Computed values

Crystal; Space group; System; Theory; Remark; Surface energy [J/m2]
ThCr2Si2-type Pd2SrSb2(116); -; -; r²SCAN; -; 0.63
orthorhombic In2MgSr(210); Pnma; -; r²SCAN+rVV10; -; 0.77
orthorhombic scandium digermanide(101); Cmcm; -; LDA; -; 1.38
Ta2Mo; I4/mmm; (103) surface; r²SCAN; -; 2.77
tetragonal Cr2PrSi2C(113); P4/mmm; -; r²SCAN; -; 1.58
tetragonal silver indium sulfide(110); -; -; r²SCAN; -; 0.45
chi-Fe5C2(31-1); -; -; r²SCAN; -; 2.25
monoclinic CdAg2SiTe2Se2(11-1); C2; -; r²SCAN+rVV10; -; 0.37
tetragonal Al3AgSb2Te2(001); P-4m2; -; r²SCAN; may be polar; 0.79
CaRhSn2; Cmcm; (010) surface; r²SCAN; -; 0.71
monoclinic Ga3InO6(010); Cm; -; r²SCAN; -; 1.60
tetragonal IrHf3(112); I-42m; -; r²SCAN; -; 1.98
cubic Ru3ThC(110); Pm-3m; -; r²SCAN; -; 2.25
As2S5; P21/c; (110) surface; r²SCAN+rVV10; -; 0.15
tetragonal BeZnTe2(100); P-4m2; -; r²SCAN; -; 0.36
In3Te; R-3m; (0001) surface; r²SCAN+rVV10; -; 0.51
rhombohedral Ti3CoS6(11-26); R-3; -; r²SCAN; -; 0.51
tetragonal BeFe2(100); I4/mcm; -; r²SCAN; -; 2.71
Ba3InSe4Cl; I4/mcm; (110) surface; r²SCAN; -; 0.45
orthorhombic FeZr4N2(021); Cmcm; -; r²SCAN; -; 2.15
ZnSnBi2; I-42d; (213) surface; r²SCAN+rVV10; -; 0.57
BiAl(BO3)2; C2; (10-1) surface; r²SCAN; -; 0.89
Rb2Sb4S7; P21/c; (30-2) surface; r²SCAN; -; 0.17
cubic BiRb3(311); -; -; r²SCAN+rVV10; perhaps lowered by a distortion; 0.34
rhombohedral silver bismuthate(0001); R-3; -; r²SCAN; -; 0.28
Pd5InAl2; I4/mmm; (101) surface; r²SCAN; -; 1.53
monoclinic FeNdGe2(111); P21/m; no spin; LDA; -; 1.38
Na13Cd3; Amm2; (211) surface; r²SCAN+rVV10; -; 0.33
LaMg2Bi2; P-3m1; (10-11) surface; r²SCAN; -; 0.42
tetragonal Zn2CdMgS4(110); I-42m; -; r²SCAN+rVV10; -; 0.67
orthorhombic Cu4Sr3Ge4(114); Immm; -; r²SCAN; -; 0.84
hexagonal AgMgLu(11-21); P-62m; -; r²SCAN; -; 1.08